DFT results

| compound | theory | remark | hopping barrier along the step's foot [eV] |
|---|---|---|---|
| one adsorbed Cu atom at a B-type step (triangular microfacet) of Cu(111) with an alternating Cu–Bi step edge | PBEsol | the same calculation in r2SCAN+rVV10 missed its lab check on barriers; the adatom is metastable, as it's lower once it enters or rearranges the surface; it may sink or react before it hops; the adatom is partly embedded, or the surface buckles under it; the added element's arrangement is assumed | 0.227 |
| single Cu adatom at a densely packed step edge of Ta(110) | r2SCAN+rVV10 | this method missed its lab check on barriers; the slab's magnetism may be an artefact | 0.387 |
| a single Ru adatom at an A step (with a square microfacet), with Ag in every third site of its edge, of Ru(0001) | r2SCAN+rVV10 | this method missed its lab check on barriers; the adatom is metastable, as it's lower once it enters or rearranges the surface; the slab's magnetism may be an artefact; the added element's arrangement is assumed | 1.389 |
| a single Co adatom at a B step (with a triangular microfacet) of Al(111) | r2SCAN+rVV10 | this method missed its lab check on barriers; the adatom is metastable, as it's lower once it enters or rearranges the surface; it may sink or react before it hops; a lower route may have been missed | 0.584 |